crystal & space group & case & functional & ΔE_f [eV per atom] & lab value \\
\hline
triclinic Na8Ta2O9 & P-1 & - & PBE & -2.03 & - \\
tetragonal lithium perrhenate & I-4 & - & r²SCAN+rVV10 & -1.94 & LiReO4 (phase not stated): formation enthalpy = -1060.4 kJ/mol (298.15 K) \\
rhombohedral germylsodium & R3m & - & r2SCAN & -0.04 & - \\
Ba2CrMoO6 & Fm-3m & - & r2SCAN & -2.74 & - \\
cubic V4H7 & P-43m & - & r2SCAN & -0.22 & - \\
orthorhombic CsCu2Cl3 & Cmcm & - & HSEsol & -1.18 & - \\
hexagonal CsK2P & P63mc & - & r²SCAN+rVV10 & -0.34 & - \\
monoclinic AuAt2Cl & Cm & - & r²SCAN+rVV10 & -0.11 & - \\
rhombohedral Ta5W2Re2Sn & R-3m & - & r2SCAN & -0.20 & - \\
tetragonal cesium azide & - & - & HSE06 & -0.06 & formation enthalpy = -2.4 kcal/mol, or -0.026 eV/atom (298 K) \\
monoclinic ordered Zn2NI0.5Br0.5 & P21 & - & PBE & -0.30 & - \\
CsZn2F5 & Cc & no spin & PBE & -2.41 & - \\
monoclinic As2SeS2 & C2 & - & r²SCAN+rVV10 & -0.16 & - \\
tetragonal CsMnSbSe4 & I-4 & - & r2SCAN & -0.72 & - \\
rhombohedral RbMoS2 & R-3m & - & r2SCAN & -0.97 & - \\
LiY2CuSn2 & P3m1 & - & r2SCAN & -0.70 & - \\
monoclinic CuMg2Mn3O8 & Cm & - & r2SCAN & -2.17 & - \\
YHfTaO6 & P312 & - & PBE & -3.27 & - \\
Ruddlesden-Popper Ba2ZrO4 & - & - & r²SCANh & -3.40 & - \\
UOF2 & P63/mmc & - & r²SCAN+rVV10 & -3.89 & UOF2 (phase not stated): formation enthalpy = -358.3 kcal/mol (298 K) \\
monoclinic CuMnF4 & P2/c & - & r²SCAN+U & -2.38 & - \\
Zn5Se4S & R3m & - & r2SCAN & -0.87 & - \\
CaHfN2 & I41/amd & - & HSE06 & -1.53 & - \\
triclinic Tl3CdSbO5 & P-1 & - & r²SCAN+rVV10 & -1.17 & - \\
orthorhombic LaRh2B2 & Fddd & - & r2SCAN & -0.76 & - \\
triclinic BaZnRuO5 & P-1 & - & r2SCAN & -1.69 & - \\
PbAuF3 & Pnma & - & r2SCAN & -1.74 & - \\
rhombohedral Sc2MnAl3 & R-3m & - & r2SCAN & -0.50 & - \\
CsCaBr2Cl & Imma & - & PBE & -2.11 & - \\
Sr7V2H2O9 & Immm & - & r2SCAN & -2.63 & - \\
post-perovskite sodium nickel fluoride & - & - & r2SCAN & -2.56 & - \\
tetragonal NaTlSe2 & I-42d & - & r²SCAN+rVV10 & -0.65 & - \\